DFT results

Compound  System  Theory  Remark  Free energy of reaction (each gas at 1 bar, 25 °C) [eV]  Free energy of reaction (each gas at 1 bar, 400 °C) [eV]  Free energy of reaction (each gas at 1 bar, 900 °C) [eV]
amorphous SiCN:H with a hydrogen content of 39 at.% (simulation cell Si36N22C28H54)  reaction Si-C + HCl → Si-Cl + H-C of one molecule with one Si-C bond, one representative bond, r = 1.85 Å, attacked atom Si (neighbors H ×1, N ×1, C ×2), leaving atom C (neighbors H ×1, Si ×3, angles to the bond 106°/110°/116°)  r²SCAN+rVV10  this method missed its lab check on reaction energies; the glass is a bond-switching model  1.46  2.04  2.79